compound  functional  theoretical band gap E_g [eV]
okayamalite (Ca2SiB2O7)  HSE06  7.72